Calculations on Sn on Cd's site in Ag2CdSnTe3S (space group Cm) with the study of a defect in DD-RSH-CAM (with r²SCAN+rVV10's lattice and size correction) yield a DD-RSH-CAM donor transition level below the conduction band minimum of 0.67 eV and a DD-RSH-CAM depth of the defect's deepest level from the nearer band edge of 0.25 eV.
Calculations on interstitial Ca in Bi2ZnO5 (space group Pbca) with the study of a defect in DD-RSH-CAM (with r²SCAN's lattice and size correction) yield a DD-RSH-CAM donor transition level below the conduction band minimum of 0.39 eV and a DD-RSH-CAM depth of the defect's deepest level from the nearer band edge of 0.39 eV.
Calculations on interstitial P in CdZn3Te4 (space group P-43m) with the study of a defect in DD-RSH-CAM (with r²SCAN+rVV10's lattice and size correction) yield a DD-RSH-CAM donor transition level below the conduction band minimum of 1.18 eV, a DD-RSH-CAM acceptor ionisation energy of the defect, measured from the valence band edge of 1.32 eV and a DD-RSH-CAM depth of the defect's deepest level from the nearer band edge of 1.18 eV.
With a hydrogen-like model (on r²SCAN+rVV10's band mass), we obtain for the Cd self-interstitial in ordered Hg0.5Cd0.5Te (space group P-4m2) (remark: a hydrogen-like estimate) a DD-RSH-CAM donor transition level below the conduction band minimum of 0.00 eV and a DD-RSH-CAM depth of the defect's deepest level from the nearer band edge of 0.01 eV.
Calculations on a Sn-on-Zn antisite in ordered ZnSn0.5Ge0.5P2 (space group I-4) with the study of a defect in DD-RSH-CAM (with r²SCAN's lattice and size correction) yield a DD-RSH-CAM donor transition level below the conduction band minimum of 0.15 eV and a DD-RSH-CAM depth of the defect's deepest level from the nearer band edge of 0.76 eV.
Calculations on a P-on-In antisite in ordered InAs0.75P0.25 (space group Pmm2) with a hydrogen-like model (on r²SCAN+rVV10's band mass) (remark: a hydrogen-like estimate) yield a DD-RSH-CAM donor transition level below the conduction band minimum of 0.00 eV and a DD-RSH-CAM depth of the defect's deepest level from the nearer band edge of 0.02 eV.
Calculations on interstitial N in GaAlP2 (space group P-4m2) with the study of a defect in DD-RSH-CAM (on r²SCAN's structures) yield a DD-RSH-CAM donor transition level below the conduction band minimum of 2.08 eV, a DD-RSH-CAM acceptor ionisation energy of the defect, measured from the valence band edge of 1.51 eV and a DD-RSH-CAM depth of the defect's deepest level from the nearer band edge of 0.89 eV.
Calculations on a vacant Mg site in Mg2ZnSeS2 (space group Cmc21) with the study of a defect in DD-RSH-CAM (with r²SCAN's lattice and size correction) yield a DD-RSH-CAM donor transition level below the conduction band minimum of 3.03 eV, a DD-RSH-CAM acceptor ionisation energy of the defect, measured from the valence band edge of 1.94 eV and a DD-RSH-CAM depth of the defect's deepest level from the nearer band edge of 2.14 eV.
Calculations on Se on Cd's site in Hg2Cd2ZnSe5 (space group I-4m2) with the study of a defect in DD-RSH-CAM (in r²SCAN+rVV10's lattice) yield a DD-RSH-CAM donor transition level below the conduction band minimum of 0.62 eV and a DD-RSH-CAM depth of the defect's deepest level from the nearer band edge of 0.49 eV.
Calculations on a Ca-on-Y antisite in CaY2O4 (space group Fd-3m) with the study of a defect in DD-RSH-CAM (with r²SCAN's lattice and size correction) yield a DD-RSH-CAM donor transition level below the conduction band minimum of 5.61 eV, a DD-RSH-CAM acceptor ionisation energy of the defect, measured from the valence band edge of 2.11 eV and a DD-RSH-CAM depth of the defect's deepest level from the nearer band edge of 2.11 eV.
With a hydrogen-like model (on r²SCAN+rVV10's band mass), we obtain for N vacancy in CdSiN2 (space group Pna21) (remark: a hydrogen-like estimate) a DD-RSH-CAM donor transition level below the conduction band minimum of 0.04 eV.
With a hydrogen-like model (on r²SCAN's band mass), we obtain for interstitial Cu in antifluorite dimagnesium carbide (remark: a hydrogen-like estimate) a DD-RSH-CAM donor transition level below the conduction band minimum of 0.02 eV and a DD-RSH-CAM depth of the defect's deepest level from the nearer band edge of 0.02 eV.